Formula & Space group & Functional & Result \\
\hline
intermetallic Ti$_{5}$Mn$_{2}$Ga & I4/mmm, no. 139 & r2SCAN meta-GGA & mean Bader charge (Ti) 0.91 e; mean Bader charge (Mn) -1.44 e; mean Bader charge (Ga) -1.67 e \\
potassium bismuth oxide K$_{4}$Bi$_{2}$O$_{5}$ & P$\bar{1}$, no. 2 & r2SCAN meta-GGA & mean Bader charge (K) 0.83 e; mean Bader charge (Bi) 1.57 e; mean Bader charge (O) -1.29 e \\
Ni3Al & P63/mmc & r2SCAN meta-GGA & mean Bader charge (Ni) -0.68 e; mean Bader charge (Al) 2.03 e \\
intermetallic FeNi$_{2}$Rh$_{5}$ & I4/mmm, no. 139 & r2SCAN meta-GGA & mean Bader charge (Fe) 0.78 e; mean Bader charge (Ni) 0.19 e; mean Bader charge (Rh) -0.23 e \\
Sc2Pt4AlSi & Amm2 & r2SCAN meta-GGA & mean Bader charge (Sc) 1.70 e; mean Bader charge (Pt) -1.56 e; mean Bader charge (Al) 1.99 e; mean Bader charge (Si) 0.85 e \\
Mg2TiRh3 & Cmmm & r2SCAN meta-GGA & mean Bader charge (Mg) 1.58 e; mean Bader charge (Ti) 1.52 e; mean Bader charge (Rh) -1.56 e \\
TlAuVCl6 & P1 & r2SCAN+U+rVV10 & mean Bader charge (Tl) 0.79 e; mean Bader charge (Au) 0.38 e; mean Bader charge (V) 1.89 e; mean Bader charge (Cl) -0.51 e \\
Cu$_{2}$GeTe$_{2}$S & Imm2, no. 44 & r2SCAN meta-GGA & mean Bader charge (Cu) 0.30 e; mean Bader charge (Ge) 0.71 e; mean Bader charge (Te) -0.28 e; mean Bader charge (S) -0.76 e \\